Calculated properties

Compound, Space group, System, Method, Remark, Result
tetragonal Sc6Ru4FeCo, #123, +1% uniaxial strain parallel to [100], PBEsol+DMFT, -, maximum PM-phase persistent d-shell moment 1.187 Bohr magnetons; largest instantaneous d-shell magnetic moment 1.978 Bohr magnetons; mass enhancement m*/m 1.740
Fe3Si2, R-3m, -1.5% biaxial strain in the (0001) plane, PBEsol+DMFT, -, maximum PM-phase persistent d-shell moment 0.881 Bohr magnetons; largest instantaneous d-shell magnetic moment 1.880 Bohr magnetons; mass enhancement m*/m 2.229
tetragonal Ta2Co, #140, -3% uniaxial strain parallel to [110], PBEsol+DMFT, -, maximum PM-phase persistent d-shell moment 0.061 Bohr magnetons; largest instantaneous d-shell magnetic moment 1.433 Bohr magnetons; mass enhancement m*/m 1.075
Fe4CuPd2Ni, P4/mmm, -, PBEsol+DMFT, -, maximum PM-phase persistent d-shell moment 2.446 Bohr magnetons; largest instantaneous d-shell magnetic moment 2.701 Bohr magnetons
tetragonal MgTi4Co5, #123, -, PBEsol+DMFT, -, maximum PM-phase persistent d-shell moment 0.414 Bohr magnetons; largest instantaneous d-shell magnetic moment 1.624 Bohr magnetons; mass enhancement m*/m 1.532
tetragonal FePt2Zn, #123, +2.4% biaxial strain parallel to (001), PBEsol+DMFT, -, maximum PM-phase persistent d-shell moment 2.783 Bohr magnetons; largest instantaneous d-shell magnetic moment 2.942 Bohr magnetons
rhombohedral FeNiMn2O6, #146, -, PBEsol+DMFT, not the ground state, maximum PM-phase persistent d-shell moment 3.760 Bohr magnetons; largest instantaneous d-shell magnetic moment 3.794 Bohr magnetons
tetragonal Fe7Pt, #123, -, PBEsol+DMFT, -, maximum PM-phase persistent d-shell moment 2.072 Bohr magnetons; largest instantaneous d-shell magnetic moment 2.516 Bohr magnetons
trigonal TaRu2P2, #164, -, PBEsol+DMFT, -, maximum PM-phase persistent d-shell moment 0.089 Bohr magnetons; largest instantaneous d-shell magnetic moment 1.442 Bohr magnetons; mass enhancement m*/m 1.077
Ru2BC3, Fmm2, -, PBEsol+DMFT, -, maximum PM-phase persistent d-shell moment 0.210 Bohr magnetons; largest instantaneous d-shell magnetic moment 1.569 Bohr magnetons; mass enhancement m*/m 1.264
CoMn, P3m1, +1.2% biaxial strain in the (10-10) plane, PBEsol+DMFT, -, maximum PM-phase persistent d-shell moment 0.616 Bohr magnetons; largest instantaneous d-shell magnetic moment 2.140 Bohr magnetons; mass enhancement m*/m 1.718
monoclinic Ta3Zr2Fe2, #12, -, PBEsol+DMFT, -, maximum PM-phase persistent d-shell moment 0.153 Bohr magnetons; largest instantaneous d-shell magnetic moment 1.720 Bohr magnetons; mass enhancement m*/m 1.103
Ti, P6/mmm, -0.5% uniaxial strain along [0001], PBEsol+DMFT, -, maximum PM-phase persistent d-shell moment 0.160 Bohr magnetons; largest instantaneous d-shell magnetic moment 1.695 Bohr magnetons; mass enhancement m*/m 1.214
SrCrSi4O10, P4/ncc, -, PBEsol+DMFT, -, maximum PM-phase persistent d-shell moment 3.900 Bohr magnetons; largest instantaneous d-shell magnetic moment 3.957 Bohr magnetons
monoclinic ordered FeTe0.5Se0.5S, #6, at a pressure of 8 GPa, PBEsol+DMFT, -, maximum PM-phase persistent d-shell moment 0.070 Bohr magnetons; largest instantaneous d-shell magnetic moment 1.551 Bohr magnetons
C6H6Cl6FeO9Ru2, P-1, -, PBEsol+DMFT, -, maximum PM-phase persistent d-shell moment 3.868 Bohr magnetons; largest instantaneous d-shell magnetic moment 3.886 Bohr magnetons